SiH3* dissociation to SiH2* + H* at the (321) surface of molybdenum was studied in rev-vdW-DF2 (remark: not checked against measurements), where its ΔE_rxn (species adsorbed separately) equals -0.46 eV. Within RPBE//rev-vdW-DF2, loss of H from the side group of cyclo[C(C(CH2)(CH3))CH(O)CHC(CH2)CHCH]* to the surface, giving cyclo[C(C(CH2)2)CH(O)CHC(CH2)CHCH]* + H*, on Ru(0001) (remark: not checked against measurements) is found to have a ΔE_rxn (species adsorbed separately) of -0.56 eV. the reaction CHCCHC* + O* → CCHCC* + OH* on Ir(211) was studied in optB88-vdW//rev-vdW-DF2 (remark: not checked against measurements), where its ΔE_rxn (species adsorbed separately) equals 0.45 eV. CH3CH2OH* dissociation to CH2CH2OH* + H* at the (111) surface of rhodium was studied in rev-vdW-DF2 (remark: not checked against measurements), where its ΔE_rxn (species adsorbed separately) equals -0.04 eV.